MAX-phase CGaTa₂, Zn substituting for Ta (Zn_Ta), 1 in 16 by r2SCAN (remark: doubtful: it includes the strain energy of another functional's geometry) -> substitution energy E_sub 2.56 eV
Hf₂LaNaO₆ (space group Imm2, No. 44), Sb substituting for Hf (Sb_Hf), 1 in 8 by PET-OMat-S (machine-learned potential) -> substitution energy E_sub 7.17 eV
Hf₃Se₆Te₄Zr₂ (space group P3m1, No. 156), Ta substituting for Zr (Ta_Zr) (site 1 of 2), 1 in 6 by PET-OMat-S (machine-learned potential) (remark: doubtful: it includes the strain energy of another functional's geometry) -> substitution energy E_sub 1.83 eV
Sr3Ni4Cu4 (space group I-42m), Co substituting for Cu, 1 in 12 by HSE06 (remark: doubtful: it includes the strain energy of another functional's geometry) -> substitution energy E_sub 0.29 eV
cubic double perovskite strontium aluminum niobate, In substituting for Nb (In_Nb), 1 in 4 by SevenNet-0 (machine-learned potential) -> substitution energy E_sub 7.26 eV
1T-PtSe2 (space group P-3m1), Ir substituting for Pt, 1 in 18 by r2SCAN+rVV10 -> substitution energy E_sub -0.01 eV
ordered WS₀.₅Te₁.₅ (space group Pmn2₁, No. 31), P substituting for S (P_S), 1 in 4 by r2SCAN+rVV10 -> substitution energy E_sub 1.47 eV
AlAs₃Ga₄P₂ (space group Imm2, No. 44), Te substituting for As (Te_As) (site 2 of 3), 1 in 15 by r2SCAN (remark: doubtful) -> substitution energy E_sub 1.39 eV
Nb3Bi (space group Pm-3n), Al substituting for Bi, 1 in 8 by PBEsol -> substitution energy E_sub -0.52 eV
Bi₃SbSe₃Te₃ (space group Cm, No. 8), Sn substituting for Bi (Sn_Bi) (site 1 of 3), 1 in 12 by LDA (remark: doubtful: it includes the strain energy of another functional's geometry) -> substitution energy E_sub 0.16 eV
Al₅Co (space group I4/mcm, No. 140), Fe substituting for Co (Fe_Co), 1 in 4 by PBEsol -> substitution energy E_sub 0.43 eV
Sn2GeSi3N8 (space group C2/m), Al substituting for Si (6-fold site), 1 in 6 by r2SCAN -> substitution energy E_sub 0.02 eV